DFT results

| crystal | symmetry | functional | result |
|---|---|---|---|
| ZrW4Mo5 | P4/mmm | r2SCAN meta-GGA | average Bader charge of Zr 1.11 e; average Bader charge of W -0.08 e; average Bader charge of Mo -0.16 e |
| CaAgCoF<sub>6</sub> | Cc, no. 9 | r2SCAN+U shifted to the HSE06 gap | RI at 589 nm (vibration direction 32° from a) 2.06; n (λ = 589 nm, E at 32° to c) 2.23; n (E ∥ b, λ = 589 nm) 2.39 |
| SrZrPt<sub>2</sub> | P4/mmm, no. 123 | r2SCAN meta-GGA | abs(C<sub>Q</sub>) for Zr 26.2 MHz; highest zero-field quadrupole resonance frequency of the Zr nuclei 7.85 MHz |
| YRu<sub>2</sub>Ge<sub>2</sub> | I4/mmm, no. 139 | r2SCAN meta-GGA | V<sub>zz</sub>(Ge) 6.98 ×10²¹ V/m²; η of the EFG at Ge 0.00; abs(C<sub>Q</sub>) for Ge 33.1 MHz; highest zero-field quadrupole resonance frequency of the Ge nuclei 5.51 MHz |
| ScMg<sub>2</sub>Sn<sub>2</sub> | Cmcm, no. 63 | r2SCAN meta-GGA | unscreened free-carrier plasma energy ħω_p 4.28 eV; lowest bare plasma energy over all polarisations 3.52 eV; lowest plasmon energy 13.48 eV; −ε′/ε″ (633 nm) 0.26; solar absorptance α<sub>s</sub> (opaque) 33 %; visible light transmission (VLT) through a 10 nm film 16 % |
| MgCdS2 | P1 | r2SCAN meta-GGA | effective mass of holes at 6° to the a-axis 0.59 mₑ; hole effective mass at 7° from the c axis 4.6 mₑ; hole mass 4° off the (010) normal 13 mₑ |
| C<sub>18</sub>H<sub>20</sub>N<sub>4</sub> | P-1, no. 2 | r2SCAN+rVV10 shifted to the HSE06 gap | direct-transition absorption onset at α = 1 × 10⁴ cm⁻¹ 4.56 eV; computed absorption threshold measured from the band-gap energy 0.39 eV; direct-transition absorption onset at α = 10 × 10⁴ cm⁻¹ 4.65 eV; direct optical absorption coefficient α at λ = 589 nm 0.00 per μm; ideal solar cell efficiency for a 0.5 μm thick absorber with direct absorption only 0.0 % |
| Bi<sub>4</sub>V<sub>2</sub>O<sub>11</sub> | Cm, no. 8 | r2SCAN meta-GGA | shear modulus μ 29.6 GPa; E 74.5 GPa; Poisson ratio 0.26; calculated density 7.64 g/cc; incompressibility K 48.7 GPa; elastic anisotropy (universal index) 1.3 |